{"formula": "molybdenite (molybdenum disulfide)", "sg": "No. 194", "case": "point defect Se_S, 2H polytype, at the measured lattice, charge 0, atom: Mo with 5 S at 2.40 Å and 1 Se at 2.52 Å, 2.5 Å from the defect", "xc": "PBEsol ΔSCF on r²SCAN geometries", "remark": "such values missed their lab check, which had only other elements", "ΔEB(Mo 3d) relative to the perfect crystal [eV]": -0.07}